## clean W(110), AlCl3 adsorbed on a full inhibitor layer of aniline (bound by aniline → C6H6N* + ½ H2; 2.7 per nm²), 1.48 nm² periodic slab model
r2SCAN+rVV10 results
remark: not checked against measurements
energy of molecular adsorption, with negative values meaning bound: -1.88 eV

## clean Cu(111), (1-ethyl-1,4-cyclohexadiene)(ethylbenzene)ruthenium adsorbed, 1.48 nm² periodic slab model
rev-vdW-DF2//r2SCAN+rVV10 results
remark: this method missed its lab check on desorption
energy of molecular adsorption, with negative values meaning bound: -0.93 eV